First-principles data

crystal, symmetry, functional, Seebeck coefficient S of the undoped material in its most conductive direction at 900 K [μV/K], undoped Seebeck coefficient along the third-best conducting direction at 900 K [μV/K]
Li2SnS3, C2/c, r2SCAN + SOC, -430, 392